Computed values

| compound | symmetry | system | theory | work function [eV] |
|---|---|---|---|---|
| VMnP | P-62m | (140) surface | r²SCAN+rVV10 | 4.24 |
| Rh2CuGa4 | R-3m | (01-12) surface | r2SCAN | 4.54 |
| Th$_2$CSe (10$\bar{1}$7) surface | R$\bar{3}$m, rhombohedral | - | r²SCAN+rVV10 | 3.10 |
| Sc$_3$Ti$_3$N$_5$ (101) surface | C2/m, monoclinic | - | r2SCAN | 2.86 |
| Fe2As | P-62m | (20-21) surface | r2SCAN | 4.56 |
| W$_3$Al (100) surface | Pm$\bar{3}$n, cubic | - | r2SCAN | 4.51 |
| Mg$_2$RhCuSb$_2$ (112) surface | P$\bar{4}$m2, tetragonal | - | r2SCAN | 4.23 |
| MgCo3B2 | P6/mmm | (11-21) surface, no spin | r2SCAN | 4.41 |
| Sc2Hf3Si3 | P63/mcm | (11-22) surface | r2SCAN | 3.68 |
| Zr9S2 | I41/amd | (211) surface | r2SCAN | 3.42 |
| LuHgHf$_2$N$_2$ (10$\bar{1}$2) surface | P6$_3$/mmc, hexagonal | - | r2SCAN | 3.47 |
| Ti$_3$O (20$\bar{2}$1) surface | P6/mmm, hexagonal | - | r2SCAN | 3.42 |